Computed values

## (11-23) Mg3MoN4 surface [#187]
r²SCAN results
E_vac − E_F: 3.35 eV

## (10-11) CoLu2Ru3 surface [#166]
r²SCAN results
E_vac − E_F: 3.01 eV

## (121) Au4Ti surface [#87]
r²SCAN results
E_vac − E_F: 4.95 eV

## (001) BiNb6W surface [#129]
r²SCAN results
E_vac − E_F: 4.27 eV

## (100) BeNb4Si surface [#124]
r²SCAN results
E_vac − E_F: 4.32 eV

## (130) CrN3Ti2 surface [#71]
GGA-PBEsol results
E_vac − E_F: 3.32 eV

## (102) B3Mn5 surface [#140]
r²SCAN results
E_vac − E_F: 4.37 eV

## (112) C3Fe2V2 surface [#12]
r²SCAN results
E_vac − E_F: 4.46 eV

## (110) N4Re3 surface [#220]
r²SCAN results
E_vac − E_F: 5.40 eV

## (10-11) beta-CNb2 surface [#162]
r²SCAN results
E_vac − E_F: 3.09 eV

## (10-17) Mn5PtRh4 surface [#166]
r²SCAN results
E_vac − E_F: 4.30 eV

## (210) PdSiV surface [#62]
r²SCAN results
E_vac − E_F: 4.72 eV